A neutral copper monovacancy (V_Cu) in Cu2Au7 [P-31m] (copper chemical potential at its upper limit) was studied in r2SCAN, where its defect formation energy equals 0.45 eV. Within r2SCAN, a neutral gallium monovacancy (V_Ga) in TiW2Ga2B4 [Immm] (gallium chemical potential at its upper limit) is found to have a defect formation energy of 0.43 eV. A neutral oxygen monovacancy (V_O) in Si3As2O9 [I-43m] (oxygen chemical potential at its upper limit) was studied in r2SCAN, where its defect formation energy equals 2.56 eV. Within r2SCAN, a neutral bismuth monovacancy (V_Bi) in Y3BiO6 [Ia-3] (bismuth chemical potential at its upper limit) is found to have a defect formation energy of 4.55 eV. A neutral Te vacancy in Y5GaTe5 [C2/m] (Te-rich) was studied in r²SCAN+rVV10, where its defect formation energy equals 3.82 eV. Within r²SCAN+U, a neutral O vacancy in La2ZnNiO6 [P21/c] (O-rich) is found to have a defect formation energy of 2.10 eV. Within r2SCAN, a neutral oxygen monovacancy (V_O) in anti-ThCr2Si2-type Gd2BiO2 (oxygen chemical potential at its upper limit) is found to have a defect formation energy of 6.22 eV. A neutral platinum monovacancy (V_Pt) in Pt3In2 [Pnma] (platinum chemical potential at its upper limit) was studied in r2SCAN, where its defect formation energy equals 0.52 eV.